Relaxed structures from a DFT study of Pt on Mg's site in MgO (Fm-3m)

They can include metastable forms and reference structures, such as a clean host or a free molecule. Learned potentials proposed many of the starting structures, and made any amorphous part.

A periodic cell (Mg79O80Pt, charge -2), relaxed in HSE06:
160
Lattice="4.2038 8.4076 -8.4076 8.4076 8.4076 4.2038 8.4076 -8.4076 4.2038" pbc="T T T"
O 8.404 4.234 -6.258
Mg 4.211 6.31 -6.306
O 6.31 6.288 -6.321
Mg 6.312 8.402 -6.31
Mg 8.403 10.513 -6.297
O 8.408 12.611 -6.3
O 6.382 8.331 -4.267
O 8.397 2.1 -4.192
Mg 10.508 2.099 -4.21
O 2.107 4.199 -4.202
Mg 4.202 4.2 -4.213
O 6.303 4.198 -4.195
Mg 8.413 4.208 -4.197
O 10.51 4.203 -4.206
O 4.209 6.276 -4.221
Mg 6.307 6.284 -4.228
O 8.425 6.296 -4.19
Mg 10.514 6.3 -4.205
O 12.6 6.313 -4.208
Mg 8.427 8.407 -4.224
O 10.51 8.406 -4.2
Mg 12.603 8.417 -4.197
O 8.437 10.508 -4.218
Mg 10.512 10.517 -4.203
O 12.583 10.512 -4.189
O 10.514 12.615 -4.202
O 10.482 2.101 -2.151
Mg 12.612 2.108 -2.176
O 12.614 4.236 -2.151
Mg 6.309 0.007 -2.105
O 8.403 0.005 -2.112
Mg 10.521 0.015 -2.098
O 12.622 -0.019 -2.129
O 2.104 2.099 -2.095
Mg 4.199 2.102 -2.1
O 6.299 2.102 -2.106
Mg 8.42 2.1 -2.098
O 14.74 2.099 -2.126
O 4.2 4.182 -2.099
Mg 6.312 4.19 -2.098
O 8.414 4.195 -2.101
Mg 10.535 4.181 -2.095
Mg 14.7 4.206 -2.099
O 6.323 6.255 -2.098
Mg 8.454 6.261 -2.094
O 10.517 6.298 -2.1
Mg 12.615 6.3 -2.102
O 14.711 6.316 -2.111
Mg 16.808 6.308 -2.101
Mg 6.481 8.229 -2.099
O 8.456 8.39 -2.096
Mg 10.521 8.4 -2.097
O 12.599 8.409 -2.097
Mg 14.712 8.422 -2.11
O 16.813 8.387 -2.077
O 10.525 10.512 -2.094
Mg 12.616 10.513 -2.109
O 14.673 10.511 -2.056
Mg 8.484 10.554 -2.098
Mg 10.527 12.639 -2.099
O 12.612 12.612 -2.104
Mg 14.725 12.595 -2.116
Mg 16.802 10.514 -2.031
O 12.559 2.159 -0.268
Mg 6.295 -2.094 0.007
O 8.398 -2.091 -0.001
Mg 10.51 -2.087 0.016
O 2.11 0.002 -0.001
Mg 4.205 0.002 0.007
O 6.301 0.009 -0.005
Mg 8.401 0.012 -0.011
O 10.475 0.005 -0.029
Mg 12.617 0.038 0.024
Mg 2.109 2.101 0
O 4.209 2.103 -0.003
Mg 6.303 2.104 -0.003
O 8.379 2.104 -0.021
Mg 10.566 2.1 0.048
Mg 14.675 2.101 0.025
Mg 4.196 4.199 0.014
O 6.302 4.196 0.002
Mg 8.422 4.189 0.014
O 10.505 4.208 -0.003
Mg 12.615 4.153 0.047
O 14.712 4.243 -0.029
Mg 16.801 4.207 0.019
Mg 6.306 6.283 0.028
O 8.424 6.288 -0.002
Mg 10.525 6.29 0.013
O 12.609 6.335 -0.017
Mg 14.703 6.316 -0.013
O 16.815 6.313 -0.001
Mg 18.92 6.304 0.003
Mg 8.427 8.404 0.028
O 10.514 8.409 0.006
Mg 12.609 8.41 -0.007
O 14.707 8.414 0.002
Mg 16.814 8.399 0.002
O 18.92 8.402 -0.002
Mg 10.512 10.513 0.009
O 12.601 10.51 0.01
Mg 14.701 10.51 0.005
Mg 6.286 -4.211 2.095
O 8.387 -4.219 2.101
Mg 10.481 -4.218 2.099
O 10.434 -2.181 2.102
Mg 12.568 -2.182 2.103
Mg 4.204 -2.113 2.097
O 6.302 -2.097 2.109
Mg 8.391 -2.114 2.096
O 12.274 -0.299 2.103
O 4.223 -0.001 2.091
Mg 6.302 -0.003 2.099
O 8.362 -0.012 2.099
Mg 10.409 0.055 2.1
Pt 13.232 1.48 2.102
O 6.296 2.105 2.098
Mg 8.367 2.12 2.1
O 10.33 2.113 2.099
O 15.01 2.441 2.102
Mg 10.57 4.143 2.101
Mg 6.299 4.209 2.113
O 8.382 4.22 2.101
Mg 14.659 4.306 2.102
O 16.894 4.279 2.104
O 12.6 4.384 2.1
O 6.306 6.291 2.12
Mg 8.418 6.292 2.105
O 10.493 6.331 2.103
Mg 12.595 6.347 2.102
Mg 16.831 6.321 2.105
O 18.934 6.326 2.101
O 14.727 6.353 2.1
O 8.422 8.403 2.12
Mg 10.505 8.408 2.109
O 12.609 8.424 2.103
O 8.415 -6.309 4.188
Mg 8.405 -4.192 4.193
O 10.509 -4.212 4.202
Mg 10.507 -2.088 4.187
O 12.612 -2.133 4.223
O 10.47 0.005 4.23
Mg 12.612 0.038 4.181
Mg 10.558 2.101 4.152
Mg 14.671 2.099 4.18
O 16.843 2.098 4.225
Mg 8.418 4.197 4.194
O 10.5 4.209 4.201
Mg 12.611 4.152 4.153
O 14.708 4.24 4.231
Mg 16.8 4.206 4.187
O 8.41 6.301 4.203
Mg 10.52 6.292 4.195
O 12.611 6.333 4.218
Mg 8.413 8.393 4.201
O 14.788 -0.078 4.269
O 12.551 2.158 4.469
Mg 14.713 -0.008 6.31
O 14.727 2.094 6.329
Mg 16.803 2.099 6.302

A periodic cell (Mg79O80Pt, charge +1, net moment 1 μB), relaxed in HSE06:
160
Lattice="4.2038 8.4076 -8.4076 8.4076 8.4076 4.2038 8.4076 -8.4076 4.2038" pbc="T T T"
Mg 4.203 6.282 -6.281
O 6.301 6.318 -6.317
Mg 6.358 8.408 -6.304
O 8.383 2.113 -4.205
Mg 10.457 2.104 -4.204
O 2.102 4.204 -4.204
Mg 4.202 4.204 -4.2
O 6.297 4.215 -4.208
Mg 8.399 4.209 -4.205
O 10.517 4.193 -4.204
O 4.201 6.319 -4.211
Mg 6.309 6.308 -4.204
O 8.408 6.305 -4.206
Mg 10.51 6.308 -4.203
O 6.297 8.408 -4.215
Mg 8.417 8.408 -4.202
O 10.514 8.408 -4.201
O 8.408 10.51 -4.206
Mg 10.509 10.507 -4.203
O 10.517 12.623 -4.204
Mg 6.306 0 -2.102
O 8.386 0 -2.094
Mg 10.457 0 -2.1
O 12.61 0 -2.143
O 2.099 2.092 -2.091
Mg 4.217 2.106 -2.103
O 6.306 2.109 -2.102
Mg 8.394 2.106 -2.101
O 10.513 2.092 -2.112
Mg 12.61 2.126 -2.077
O 14.709 2.09 -2.113
O 4.203 4.207 -2.102
Mg 6.306 4.21 -2.102
O 8.408 4.207 -2.102
Mg 10.505 4.205 -2.103
O 12.609 4.194 -2.113
Mg 14.715 4.202 -2.103
O 6.306 6.311 -2.102
Mg 8.408 6.304 -2.107
O 10.509 6.305 -2.102
Mg 12.609 6.308 -2.101
O 14.704 6.3 -2.105
Mg 16.799 6.303 -2.104
Mg 6.306 8.408 -2.102
O 8.407 8.408 -2.107
Mg 10.514 8.408 -2.106
O 12.607 8.408 -2.1
Mg 14.701 8.408 -2.11
O 16.79 8.408 -2.112
Mg 8.408 10.511 -2.107
O 10.509 10.511 -2.102
Mg 12.609 10.507 -2.101
O 14.704 10.515 -2.105
Mg 16.799 10.512 -2.104
Mg 10.505 12.61 -2.103
O 12.609 12.621 -2.113
Mg 14.715 12.613 -2.103
Mg 6.317 -2.112 0.002
O 8.412 -2.106 0
Mg 10.505 -2.102 0.002
Pt 0 0 0
O 2.26 0 0
Mg 4.276 0 0.003
O 6.32 0 0.005
Mg 8.403 0 0.004
O 10.517 0 -0.01
Mg 12.609 0 0.039
Mg 2.155 2.104 0
O 4.229 2.113 0.001
Mg 6.317 2.112 0.002
O 8.412 2.106 0
Mg 10.505 2.102 0.002
O 12.609 2.089 -0.007
Mg 14.716 2.099 0
Mg 4.213 4.209 0.001
O 6.314 4.215 0.004
Mg 8.41 4.204 -0.003
O 10.509 4.204 0
Mg 12.609 4.204 0.004
O 14.705 4.193 -0.004
Mg 16.806 4.199 -0.001
Mg 6.303 6.308 0
O 8.41 6.319 0.007
Mg 10.514 6.306 -0.002
O 12.607 6.301 0
Mg 14.702 6.296 -0.002
O 16.79 6.294 -0.001
Mg 18.864 6.304 0
Mg 8.41 8.408 -0.039
O 10.502 8.408 0.01
Mg 12.616 8.408 -0.004
O 14.699 8.408 -0.005
Mg 16.743 8.408 -0.003
O 18.76 8.408 0
Mg 10.514 10.509 -0.002
O 12.607 10.514 0
Mg 14.702 10.52 -0.002
O 4.204 -4.204 2.102
Mg 6.304 -4.205 2.103
O 8.41 -4.214 2.113
Mg 10.514 -4.202 2.103
Mg 4.22 -2.104 2.104
O 6.315 -2.107 2.105
Mg 8.41 -2.1 2.101
O 10.51 -2.103 2.102
Mg 12.611 -2.104 2.107
O 4.229 0 2.112
Mg 6.318 0 2.11
O 8.412 0 2.1
Mg 10.505 0 2.106
O 12.612 0 2.107
Mg 4.22 2.104 2.104
O 6.315 2.107 2.105
Mg 8.41 2.1 2.101
O 10.51 2.103 2.102
Mg 12.611 2.104 2.107
O 14.713 2.096 2.102
O 4.204 4.204 2.102
Mg 6.304 4.205 2.103
O 8.41 4.214 2.113
Mg 10.514 4.202 2.103
O 12.611 4.2 2.102
Mg 14.713 4.198 2.102
O 16.816 4.2 2.102
O 6.31 6.318 2.113
Mg 8.409 6.282 2.077
O 10.506 6.316 2.112
Mg 12.625 6.301 2.101
O 14.713 6.299 2.102
Mg 16.802 6.301 2.103
O 18.92 6.316 2.091
O 8.409 8.408 2.143
Mg 10.562 8.408 2.1
O 12.633 8.408 2.094
O 8.408 -6.348 4.204
Mg 8.408 -4.166 4.204
O 10.502 -4.215 4.204
O 8.408 -2.101 4.204
Mg 10.509 -2.1 4.203
O 12.611 -2.102 4.206
Mg 8.408 0 4.204
O 10.505 0 4.201
Mg 12.602 0 4.202
O 14.722 0 4.215
O 8.408 2.1 4.204
Mg 10.509 2.1 4.203
O 12.611 2.102 4.206
Mg 14.71 2.099 4.204
O 16.818 2.089 4.211
Mg 8.408 4.166 4.204
O 10.502 4.215 4.204
Mg 12.62 4.199 4.205
O 14.722 4.193 4.208
Mg 16.817 4.204 4.2
O 8.408 6.348 4.204
Mg 10.562 6.304 4.204
O 12.636 6.294 4.205
Mg 14.661 0 6.304
O 14.718 2.09 6.317
Mg 16.816 2.126 6.281

A periodic cell (Mg79O80Pt, charge +2), relaxed in HSE06:
160
Lattice="4.2038 8.4076 -8.4076 8.4076 8.4076 4.2038 8.4076 -8.4076 4.2038" pbc="T T T"
Mg 4.204 6.264 -6.266
O 6.292 6.318 -6.321
Mg 6.346 8.408 -6.267
O 8.414 2.088 -4.205
Mg 10.469 2.143 -4.205
O 2.102 4.204 -4.205
Mg 4.203 4.197 -4.197
O 6.302 4.205 -4.208
Mg 8.4 4.211 -4.206
O 10.524 4.198 -4.206
O 4.204 6.32 -4.211
Mg 6.309 6.301 -4.199
O 8.405 6.307 -4.212
Mg 10.507 6.315 -4.207
O 6.289 8.408 -4.214
Mg 8.414 8.408 -4.203
O 10.506 8.408 -4.21
O 8.405 10.508 -4.212
Mg 10.507 10.5 -4.207
O 10.524 12.617 -4.206
O 12.612 0 -2.18
Mg 6.306 0 -2.103
O 8.417 0 -2.12
Mg 10.471 0 -2.063
O 2.089 2.09 -2.089
Mg 4.211 2.106 -2.105
O 6.306 2.1 -2.103
Mg 8.402 2.106 -2.101
O 10.524 2.09 -2.117
Mg 12.612 2.144 -2.062
O 14.7 2.09 -2.117
O 4.201 4.202 -2.099
Mg 6.306 4.204 -2.103
O 8.411 4.202 -2.107
Mg 10.506 4.212 -2.101
O 12.61 4.198 -2.117
Mg 14.716 4.212 -2.099
O 6.306 6.307 -2.103
Mg 8.408 6.301 -2.113
O 10.507 6.306 -2.105
Mg 12.61 6.315 -2.1
O 14.712 6.306 -2.1
Mg 6.306 8.408 -2.103
O 8.405 8.408 -2.117
Mg 10.513 8.408 -2.113
O 12.606 8.408 -2.099
Mg 14.703 8.408 -2.106
O 16.823 8.408 -2.085
Mg 8.408 10.514 -2.113
O 10.507 10.509 -2.105
Mg 12.61 10.5 -2.1
O 14.712 10.509 -2.1
Mg 10.506 12.603 -2.101
O 12.61 12.617 -2.117
Mg 14.716 12.603 -2.099
Mg 8.409 8.408 -0.07
Mg 6.316 -2.106 -0.001
O 8.415 -2.101 -0.004
Mg 10.507 -2.105 0.007
Pt 0.001 0 -0.001
O 2.025 0 -0.001
Mg 4.273 0 0
O 6.32 0 -0.004
Mg 8.407 0 0.005
O 10.528 0 -0.008
Mg 2.143 2.144 -0.001
O 4.199 2.088 -0.001
Mg 6.316 2.106 -0.001
O 8.415 2.101 -0.005
Mg 10.507 2.105 0.007
O 12.612 2.088 -0.007
Mg 14.716 2.106 0.005
Mg 4.212 4.211 0
O 6.31 4.205 0.002
Mg 8.409 4.197 -0.009
O 10.51 4.204 -0.001
Mg 12.611 4.211 0.007
O 14.71 4.203 -0.004
Mg 16.808 4.197 -0.002
Mg 6.304 6.301 -0.007
O 8.408 6.32 0.005
Mg 10.513 6.302 -0.009
O 12.605 6.307 0.002
Mg 14.704 6.301 -0.001
O 16.821 6.32 -0.001
Mg 18.877 6.264 -0.001
O 10.492 8.408 0.006
Mg 12.613 8.408 -0.007
O 14.7 8.408 0.002
Mg 16.747 8.408 -0.002
O 18.995 8.408 -0.001
Mg 10.513 10.513 -0.009
O 12.605 10.508 0.002
Mg 14.704 10.514 -0.001
Mg 12.611 0 0.068
O 4.204 -4.204 2.101
Mg 6.304 -4.195 2.097
O 8.41 -4.209 2.115
Mg 10.514 -4.195 2.099
Mg 4.212 -2.105 2.104
O 6.308 -2.101 2.098
Mg 8.41 -2.092 2.098
O 10.513 -2.101 2.103
Mg 12.612 -2.106 2.111
O 4.197 0 2.083
Mg 6.317 0 2.104
O 8.414 0 2.097
Mg 10.507 0 2.111
O 12.615 0 2.114
Mg 4.212 2.106 2.104
O 6.308 2.101 2.098
Mg 8.41 2.092 2.098
O 10.513 2.101 2.103
Mg 12.612 2.106 2.111
O 14.714 2.101 2.101
O 4.204 4.204 2.101
Mg 6.304 4.195 2.097
O 8.41 4.209 2.115
Mg 10.514 4.195 2.099
O 12.609 4.205 2.105
Mg 14.714 4.204 2.101
O 16.819 4.205 2.097
O 6.32 6.318 2.115
Mg 8.408 6.264 2.06
O 10.496 6.318 2.115
Mg 12.618 6.301 2.099
O 14.714 6.307 2.101
Mg 16.81 6.301 2.103
O 18.931 6.318 2.087
Mg 10.55 8.408 2.061
O 12.603 8.408 2.118
O 8.408 8.408 2.178
O 8.408 -6.383 4.203
O 10.496 -4.209 4.204
Mg 8.408 -4.133 4.203
O 8.408 -2.091 4.203
Mg 10.513 -2.092 4.205
O 12.615 -2.101 4.21
Mg 8.408 0 4.203
O 10.514 0 4.208
Mg 12.606 0 4.201
O 14.731 0 4.212
O 8.408 2.091 4.203
Mg 10.513 2.092 4.205
O 12.615 2.101 4.21
Mg 14.711 2.106 4.197
O 16.816 2.088 4.209
Mg 8.408 4.133 4.203
O 10.496 4.209 4.204
Mg 12.62 4.197 4.204
O 14.718 4.203 4.206
Mg 16.817 4.211 4.195
Mg 10.55 6.264 4.203
O 12.606 6.32 4.203
O 8.408 6.383 4.203
Mg 12.604 -2.105 6.302
Mg 14.674 0 6.265
Mg 12.604 2.106 6.302
O 14.728 2.09 6.319
Mg 16.816 2.144 6.264

A periodic cell (Mg79O80Pt, charge +1, net moment 1 μB), relaxed in HSE06:
160
Lattice="4.2038 8.4076 -8.4076 8.4076 8.4076 4.2038 8.4076 -8.4076 4.2038" pbc="T T T"
O 8.406 4.215 -6.282
Mg 4.205 6.301 -6.316
O 6.306 6.306 -6.307
Mg 8.407 6.31 -6.298
Mg 6.308 8.405 -6.323
O 8.403 2.102 -4.19
Mg 10.51 2.102 -4.205
O 2.102 4.205 -4.205
Mg 4.203 4.201 -4.205
O 6.302 4.209 -4.196
Mg 8.406 4.214 -4.194
O 10.51 4.211 -4.205
O 4.204 6.317 -4.197
Mg 6.304 6.307 -4.206
O 8.404 6.316 -4.196
Mg 10.509 6.311 -4.205
O 6.295 8.419 -4.2
Mg 8.408 8.41 -4.208
O 10.509 8.413 -4.205
Mg 12.611 8.41 -4.202
O 8.397 10.509 -4.196
Mg 10.51 10.509 -4.205
O 10.509 12.606 -4.205
Mg 12.611 12.609 -4.202
Mg 12.614 2.102 -2.175
Mg 6.307 0.002 -2.101
O 8.407 -0.005 -2.099
Mg 10.509 -0.005 -2.117
O 12.613 -0.012 -2.128
O 2.1 2.102 -2.107
Mg 4.204 2.102 -2.103
O 6.307 2.102 -2.099
Mg 8.404 2.102 -2.108
O 10.502 2.102 -2.125
O 14.723 2.102 -2.128
O 4.204 4.202 -2.103
Mg 6.307 4.202 -2.101
O 8.407 4.208 -2.099
Mg 10.509 4.208 -2.117
O 12.613 4.215 -2.128
Mg 14.715 4.206 -2.119
O 6.295 6.316 -2.1
Mg 8.411 6.306 -2.101
O 10.51 6.309 -2.102
Mg 12.612 6.31 -2.112
O 14.713 6.306 -2.103
Mg 16.814 6.301 -2.094
Mg 6.33 8.384 -2.102
O 8.4 8.42 -2.101
Mg 10.514 8.406 -2.102
O 12.613 8.407 -2.102
Mg 14.711 8.405 -2.087
O 16.814 8.396 -2.078
Mg 8.446 10.509 -2.101
O 10.515 10.509 -2.103
Mg 12.61 10.509 -2.093
O 14.703 10.509 -2.078
Mg 10.514 12.613 -2.102
O 12.613 12.612 -2.102
Mg 14.711 12.614 -2.087
Mg 16.813 10.509 -2.031
O 12.612 2.102 -0.159
Mg 12.612 -0.002 -0.054
Mg 10.508 2.102 -0.054
Mg 14.715 2.102 -0.054
Mg 12.612 4.206 -0.054
Mg 6.305 -2.101 0.004
O 8.408 -2.102 -0.001
Mg 10.511 -2.103 -0.006
O 2.105 -0.006 -0.01
Mg 4.204 0.002 -0.001
O 6.306 -0.001 -0.001
Mg 8.406 0 -0.006
O 10.52 0.01 0.002
Mg 2.11 2.102 -0.014
O 4.207 2.102 -0.006
Mg 6.302 2.102 -0.006
O 8.418 2.102 0.006
Mg 4.204 4.201 -0.001
O 6.306 4.205 -0.001
Mg 8.406 4.204 -0.006
O 10.52 4.194 0.002
O 14.702 4.192 0.004
Mg 16.815 4.201 -0.004
Mg 6.305 6.304 0.004
O 8.408 6.306 -0.001
Mg 10.511 6.307 -0.006
O 12.611 6.294 0.007
Mg 14.712 6.304 -0.003
O 16.811 6.295 0.007
Mg 18.917 6.3 -0.001
Mg 8.409 8.408 0.004
O 10.509 8.406 -0.002
Mg 12.611 8.41 -0.001
O 14.71 8.402 0.008
Mg 16.813 8.397 0.01
O 18.917 8.4 -0.001
Mg 10.513 10.509 0.004
O 12.608 10.509 0.004
Mg 14.705 10.509 0.012
Mg 6.306 -4.199 2.114
O 8.408 -4.199 2.097
Mg 10.508 -4.206 2.099
O 6.306 -2.099 2.1
Mg 8.404 -2.102 2.099
O 10.521 -2.092 2.098
Mg 12.611 -2.139 2.101
O 4.202 -0.001 2.1
Mg 6.301 -0.002 2.1
O 8.415 0.013 2.098
Mg 10.485 -0.024 2.099
O 12.611 0.042 2.101
Mg 4.205 2.102 2.091
O 6.3 2.102 2.101
Mg 8.369 2.102 2.099
O 10.551 2.102 2.099
Pt 12.611 2.102 2.101
O 14.672 2.102 2.102
Mg 6.301 4.205 2.1
O 8.415 4.191 2.098
Mg 10.485 4.228 2.1
O 12.611 4.162 2.101
Mg 14.738 4.228 2.102
O 16.808 4.191 2.103
O 6.306 6.302 2.1
Mg 8.404 6.306 2.099
O 10.521 6.296 2.098
Mg 12.611 6.343 2.101
O 14.702 6.296 2.104
Mg 16.819 6.306 2.103
O 18.917 6.302 2.102
O 8.408 8.403 2.097
Mg 10.508 8.41 2.099
O 12.611 8.409 2.101
O 8.412 -6.306 4.188
Mg 8.41 -4.194 4.192
O 10.513 -4.198 4.194
O 8.412 -2.091 4.194
Mg 10.511 -2.1 4.204
O 12.612 -2.091 4.195
O 10.521 0.012 4.198
O 14.703 0.01 4.199
O 8.419 2.102 4.194
O 16.805 2.102 4.195
O 10.521 4.192 4.198
O 14.703 4.194 4.199
Mg 16.817 4.204 4.208
O 8.412 6.295 4.194
Mg 10.511 6.304 4.204
O 12.612 6.294 4.195
Mg 8.41 8.397 4.192
Mg 12.611 -0.002 4.256
Mg 10.508 2.102 4.255
Mg 14.715 2.102 4.256
Mg 12.611 4.206 4.256
O 12.611 2.102 4.361
O 12.609 -4.203 6.304
Mg 14.714 -0.005 6.318
O 14.721 2.102 6.326
Mg 16.819 2.102 6.309

A periodic cell (Mg79O80Pt, net moment 2 μB), relaxed in HSE06:
160
Lattice="4.2038 8.4076 -8.4076 8.4076 8.4076 4.2038 8.4076 -8.4076 4.2038" pbc="T T T"
O 8.406 4.212 -6.295
Mg 4.205 6.303 -6.311
O 6.306 6.306 -6.307
Mg 8.406 6.308 -6.303
Mg 6.305 8.408 -6.309
O 8.406 8.408 -6.303
O 8.405 2.102 -4.199
Mg 10.51 2.102 -4.205
Mg 4.204 4.2 -4.21
O 6.306 4.202 -4.203
Mg 8.408 4.209 -4.2
O 10.51 4.205 -4.205
O 4.205 6.293 -4.213
Mg 6.305 6.302 -4.203
O 8.407 6.308 -4.203
Mg 10.51 6.306 -4.205
O 6.301 8.412 -4.2
Mg 8.41 8.408 -4.202
O 10.51 8.406 -4.205
O 8.419 10.509 -4.211
Mg 10.51 10.509 -4.205
O 12.6 10.509 -4.199
O 10.51 12.613 -4.205
Mg 6.311 0.004 -2.102
O 8.411 0.001 -2.101
Mg 10.512 0 -2.106
O 12.613 -0.009 -2.115
O 2.103 2.102 -2.101
Mg 4.204 2.102 -2.103
O 6.305 2.102 -2.105
Mg 8.407 2.102 -2.105
O 10.504 2.102 -2.114
Mg 12.614 2.102 -2.145
O 14.723 2.102 -2.114
O 4.204 4.195 -2.103
Mg 6.311 4.2 -2.102
O 8.411 4.203 -2.101
Mg 10.512 4.203 -2.106
O 12.613 4.212 -2.115
Mg 14.712 4.203 -2.106
O 16.814 4.203 -2.099
O 6.314 6.293 -2.102
Mg 8.412 6.303 -2.101
O 10.512 6.303 -2.102
Mg 12.613 6.308 -2.107
O 14.713 6.306 -2.103
Mg 16.814 6.303 -2.099
Mg 6.316 8.397 -2.102
O 8.42 8.399 -2.102
Mg 10.514 8.402 -2.103
O 12.613 8.408 -2.107
Mg 14.714 8.408 -2.1
O 16.814 8.399 -2.091
Mg 8.45 10.509 -2.101
O 10.516 10.509 -2.101
Mg 12.61 10.509 -2.103
O 14.704 10.509 -2.092
Mg 16.813 10.509 -2.061
Mg 10.514 12.617 -2.103
O 12.613 12.61 -2.107
Mg 14.714 12.611 -2.1
O 12.612 2.102 -0.127
Mg 6.304 -2.099 -0.002
O 8.408 -2.102 -0.001
Mg 10.511 -2.105 0
O 2.102 0.002 -0.003
Mg 4.203 0.004 0.004
O 6.304 0.002 -0.001
Mg 8.405 0 0
O 10.515 0.004 0.003
Mg 12.612 -0.011 -0.011
Mg 2.107 2.102 -0.005
O 4.206 2.102 -0.002
Mg 6.302 2.102 -0.006
O 8.397 2.102 -0.01
Mg 10.5 2.102 -0.011
Mg 14.723 2.102 -0.01
Mg 4.203 4.2 0.004
O 6.304 4.202 -0.001
Mg 8.405 4.203 0
O 10.515 4.2 0.003
Mg 12.612 4.214 -0.011
O 14.709 4.2 0.004
Mg 16.818 4.203 0.002
Mg 6.304 6.302 -0.002
O 8.408 6.306 -0.001
Mg 10.511 6.309 0
O 12.612 6.318 -0.01
Mg 14.712 6.309 0
O 16.814 6.303 0.001
Mg 18.917 6.306 -0.001
Mg 8.41 8.408 -0.002
O 10.512 8.409 -0.001
Mg 12.612 8.411 -0.006
O 14.713 8.409 0.001
Mg 16.815 8.402 0.004
O 18.917 8.406 -0.001
Mg 10.513 10.509 0.004
O 12.609 10.509 0
Mg 14.708 10.509 0.002
O 10.512 12.61 -0.001
Mg 6.303 -4.205 2.103
O 8.404 -4.205 2.099
Mg 10.505 -4.208 2.1
O 6.303 -2.105 2.1
Mg 8.404 -2.105 2.099
O 10.501 -2.114 2.1
Mg 12.611 -2.146 2.101
O 12.611 -0.127 2.101
Mg 6.301 -0.006 2.101
O 8.396 -0.009 2.099
Mg 10.5 -0.011 2.1
Mg 4.206 2.102 2.1
O 6.3 2.102 2.099
Mg 8.366 2.102 2.099
O 10.384 2.102 2.1
Pt 12.611 2.102 2.101
O 14.839 2.102 2.102
Mg 6.301 4.209 2.101
O 8.396 4.212 2.099
Mg 10.5 4.214 2.1
Mg 14.723 4.214 2.101
O 16.827 4.212 2.102
O 12.611 4.33 2.101
O 6.303 6.308 2.1
Mg 8.404 6.308 2.099
O 10.501 6.318 2.1
Mg 12.611 6.349 2.101
O 14.722 6.318 2.102
Mg 16.819 6.308 2.102
O 18.919 6.308 2.102
O 8.404 8.408 2.099
Mg 10.505 8.411 2.1
O 12.611 8.416 2.101
O 8.41 -6.306 4.197
Mg 8.408 -4.198 4.198
O 10.509 -4.206 4.201
O 8.408 -2.099 4.2
Mg 10.51 -2.105 4.201
O 12.611 -2.114 4.211
Mg 8.405 0 4.2
O 10.514 0.004 4.198
Mg 12.611 -0.011 4.213
O 14.708 0.004 4.198
Mg 10.499 2.102 4.212
Mg 14.722 2.102 4.213
O 16.826 2.102 4.212
Mg 8.405 4.203 4.2
O 10.514 4.2 4.198
Mg 12.611 4.214 4.213
O 14.708 4.2 4.198
Mg 16.818 4.203 4.202
O 8.408 6.303 4.2
Mg 10.51 6.309 4.201
O 12.611 6.318 4.211
Mg 8.408 8.402 4.198
O 12.611 2.102 4.328
Mg 14.71 0 6.307
O 14.719 2.102 6.316
Mg 16.816 2.102 6.306
